Formula  Space group  Theory  Result
SrFeOSe  Cmc21  DFT (r2SCAN)  shortest Fe–O bond length 1.89 angstrom; shortest Sr–O bond length 2.48 angstrom; shortest Fe–Se bond length 2.59 angstrom
LiBaSF  #129  DFT (r2SCAN)  shortest Li–S bond length 2.49 angstrom; shortest Ba–F bond length 2.62 angstrom
ZnVF$_{5}$  #14  r²SCAN+U  shortest V–F bond length 1.88 angstrom; shortest Zn–F bond length 1.94 angstrom
K$_{3}$HSe$_{2}$O$_{8}$ (tripotassium hydrogen diselenate)  #15  DFT (r2SCAN)  shortest H–O bond length 1.21 angstrom; shortest Se–O bond length 1.63 angstrom; shortest K–O bond length 2.71 angstrom
YNiIn  P-62m  DFT (r2SCAN)  shortest Ni–In bond length 2.66 angstrom; shortest Y–Ni bond length 2.93 angstrom
MgSn$_{3}$  #221  DFT (r2SCAN)  shortest Mg–Sn bond length 3.30 angstrom
Y$_{2}$MgRh$_{4}$As$_{3}$  #115  DFT (r2SCAN)  shortest Rh–As bond length 2.36 angstrom; shortest Mg–Rh bond length 2.62 angstrom; shortest Y–Rh bond length 3.06 angstrom
ScVCo2Sb2  Pmn21  DFT (r2SCAN)  shortest V–Co bond length 2.26 angstrom; shortest Co–Sb bond length 2.45 angstrom; shortest Sc–Co bond length 2.60 angstrom
CsMn$_{4}$As$_{3}$  #123  DFT (r2SCAN)  shortest Mn–As bond length 2.52 angstrom; shortest Cs–As bond length 3.83 angstrom
PmBr$_{2}$Cl  #63  r²SCAN+rVV10  shortest Pm–Cl bond length 2.74 angstrom; shortest Pm–Br bond length 3.00 angstrom
Ca2Au4Zn3  Cmce  DFT (r2SCAN)  shortest Au–Zn bond length 2.57 angstrom; shortest Ca–Au bond length 3.14 angstrom
Ba$_{4}$PtGa$_{4}$  #137  DFT (r2SCAN)  shortest Pt–Ga bond length 2.73 angstrom; shortest Ba–Pt bond length 2.99 angstrom
Ba2CeFe2O6  R-3m  r²SCAN+U  shortest Fe–O bond length 1.86 angstrom; shortest Ce–O bond length 2.25 angstrom; shortest Ba–O bond length 2.73 angstrom
La$_{2}$ScCu$_{2}$  #127  DFT (r2SCAN)  first-neighbor distance r(Cu–Cu) 2.65 angstrom; shortest La–Cu bond length 3.00 angstrom; shortest Sc–Cu bond length 3.19 angstrom
Ca$_{3}$Pt$_{4}$Ga$_{7}$  #12  DFT (r2SCAN)  shortest Pt–Ga bond length 2.52 angstrom; shortest Ca–Pt bond length 2.94 angstrom; shortest Ca–Ga bond length 3.03 angstrom
KBS$_{4}$O$_{12}$Cl$_{4}$  #9  DFT (r2SCAN)  shortest S–O bond length 1.42 angstrom; shortest B–O bond length 1.46 angstrom; shortest S–Cl bond length 2.01 angstrom; shortest K–O bond length 2.69 angstrom